At the HISS level, a Ga vacancy near the SiO$_2$ interface on both polar faces of Al$_{0.25}$Ga$_{0.75}$N (d = 5.8 Å from interface 1 on the Al$_{0.25}$Ga$_{0.75}$N side, metal-polar Al$_{0.25}$Ga$_{0.75}$N (0001) contacting SiO$_2$, 4×N coordination) (remark: one site in one model; the defect moves or rebonds away from this site; not converged with the cell's size; a broken-symmetry spin state; the same calculation in HSE06 missed its lab check) shows a thermodynamic charge transition level ε(+2/0) referenced to the Al$_{0.25}$Ga$_{0.75}$N valence band maximum of 1.12 eV.
At the r2SCAN level, an N vacancy with added 2 H near the interface of Si3N4 on the polar faces of Al0.25Ga0.75N (1.2 Å into the amorphous Si3N4 from interface 1, the metal face, (0001), of Al0.25Ga0.75N against Si3N4) (remark: one site in one model; the same calculation in HSE06 missed its lab check) shows a thermodynamic charge transition level ε(+1/-1) referenced to the Al$_{0.25}$Ga$_{0.75}$N valence band maximum of 2.89 eV.
According to r2SCAN, Al$_2$O$_3$/Al$_{0.25}$Ga$_{0.75}$N(0001) with Ga_Al near the interface (1.2 Å into amorphous Al$_2$O$_3$ from interface 2 (N face, (000$\bar{1}$), of Al$_{0.25}$Ga$_{0.75}$N), site bonded to 1 N + 4 O) (remark: one site in one model; one charge is only metastable; the same calculation in HSE06 missed its lab check) has a thermodynamic charge transition level ε(+1/0) referenced to the Al$_{0.25}$Ga$_{0.75}$N valence band maximum of -0.24 eV.